Simulation summary

r2SCAN predicts that cubic TlI has an E_form of -0.8 eV atom⁻¹. Experiment gives TlI (Cmcm) a formation enthalpy of -123.8 kJ/mol (298 K). LDA predicts that MgB₂TiO₆ (#148) has an E_form of -3.0 eV atom⁻¹. PBEsol gives MgZnSn₂O₆ (#146) an E_form of -1.9 eV atom⁻¹. MACE-MPA-0+D3(BJ) (machine-learned potential) gives KScZr₂O₆ (#38) an E_form of -3.2 eV atom⁻¹. MACE-MPA-0 (machine-learned potential) predicts that YAlBN₃ (#156) has an E_form of -0.7 eV atom⁻¹. PBE+D3(BJ) predicts that Hf₃Ti₂Te₁₀ (#164) has an E_form of -0.8 eV atom⁻¹. optB88-vdW gives cubic SrZrO₃ an E_form of -3.7 eV atom⁻¹. In the lab, SrZrO3 (Pnma) shows a formation enthalpy of -422.6 kcal/mol (298 K). PET-MAD-S 1.6 (machine-learned potential) predicts that CdN₂ (#139) has an E_form of 0.3 eV atom⁻¹. PET-OMAD-S (machine-learned potential) gives TaNbSb2 (P1) (P1 order with 56% unlike pairs) an E_form of -0.1 eV atom⁻¹. PBE predicts that LuTaO4 (P-4m2) (remark: doubtful) has an E_form of -3.0 eV atom⁻¹. SevenNet-0 (machine-learned potential) predicts that Sr2HfPbO6 (I4/m) has an E_form of -2.6 eV atom⁻¹. PBEsol predicts that TiAlCu₂ (#99) has an E_form of -0.2 eV atom⁻¹. r2SCAN gives Ti₂SiGeO₈ (#44) an E_form of -2.8 eV atom⁻¹. PBE gives Lu2CoAl8 (P4/mmm) (remark: doubtful: it includes the strain energy of another functional's geometry) an E_form of -0.4 eV atom⁻¹. SCAN predicts that ZrTiGe2 (Pmmn) (remark: doubtful: it includes the strain energy of another functional's geometry) has an E_form of -0.6 eV atom⁻¹. r2SCAN+rVV10 predicts that SiSn (#38) (remark: doubtful: it includes the strain energy of another functional's geometry) has an E_form of 0.4 eV atom⁻¹. r2SCAN gives Ru4Ni4Ge3Si5 (Pm) an E_form of -0.4 eV atom⁻¹. LDA predicts that InGa₂As₃ (#44) has an E_form of -0.3 eV atom⁻¹. PBEsol gives YGaN₂ (#166) an E_form of -0.9 eV atom⁻¹. r2SCAN gives Co₄NiSi₁₀ (#12) an E_form of -0.4 eV atom⁻¹. rev-vdW-DF2 predicts that SnCdO₂ (#129) has an E_form of -1.1 eV atom⁻¹. r2SCAN predicts that Co3Sn3Si (Cm) has an E_form of 0.0 eV atom⁻¹. r2SCAN predicts that NiZnInAs (P3m1) (remark: doubtful: it includes the strain energy of another functional's geometry) has an E_form of -0.1 eV atom⁻¹. WC predicts that Ga₂SeS (#31) (remark: doubtful: it includes the strain energy of another functional's geometry) has an E_form of -0.5 eV atom⁻¹.